Simulation summary

amorphous InGaZnO4, O atom (bonded to 1 In and 3 Zn; 3.47 Å from the defect) at an O vacancy holding one H (charge -1; as H on metal; the missing O was bonded to 2 Ga and 1 Zn; nearest metals Ga at 1.4 Å, Zn at 1.9 Å, Ga at 2.3 Å, Ga at 3.0 Å and Zn at 3.4 Å) by DFT (r2SCAN) (remark: such values missed their lab check; a learned potential made the glass; it may ionize in a larger cell; metals trap two of the electrons, and in HSE06 such forms are almost never as stable as charge +1) => quadrupole coupling C_Q of ¹⁷O -2.79 MHz, field-gradient asymmetry η 0.53
gallium zinc oxide (amorphous, 5 Ga per 1 Zn), O atom (bonded to 2 Ga and 1 Zn at 1.80 to 2.13 Å), quenched sample no. 4, free of defects by HSE06 on r2SCAN geometries (remark: such values missed their lab check; a learned potential made the glass) => quadrupole coupling C_Q of ¹⁷O 6.00 MHz